Computed values

When a C atom (in C5H5Zr; bonded to H, 2 C and Zr; one of 5 alike) of the adsorbed product of the step O-H* + (O)2Zr(C5H5)(NMe2)* → (O)3Zr(C5H5)* + HNMe2 (earlier: ZrCp(NMe2)3 binds at O-H and loses NMe2 as HNMe2, then the grafted group loses NMe2 as HNMe2 to another O-H) on amorphous SiO2 bearing 4.1 OH groups per square nanometer (surface coverage 0.69 nm⁻²) is calculated with r²SCAN ΔSCF on r²SCAN+rVV10 geometries (remark: not checked against measurements; one small patch, and a learned potential made the glass; the surface is metastable, as it has a lower form; the product may have lower forms), the core-level C 1s binding-energy shift (relative to C bonded to H, 2 C and Zr in gaseous ZrCp(NMe2)3) is 0.71 eV, the initial-state part of the C 1s shift (relative to C bonded to H, 2 C and Zr in gaseous ZrCp(NMe2)3) is 1.08 eV and the final-state (screening) part of the C 1s shift (relative to C bonded to H, 2 C and Zr in gaseous ZrCp(NMe2)3) is -0.37 eV.

When a C atom (in C5H7O2; bonded to 3 H and C; one of 2 alike) of reacted acetylacetone (enol) (split into C5H7O2 (on Hf) and H (on O)) on clean surface of HfO2 in the amorphous phase (surface coverage 0.84 nm⁻²) is calculated with HSE06 ΔSCF on r²SCAN+rVV10 geometries (remark: not checked against measurements; one small patch, and a learned potential made the glass; other products may be lower), the core-level C 1s binding-energy shift (relative to C bonded to 3 H and C in gaseous Hacac, a mean over 2 such atoms) is -0.01 eV.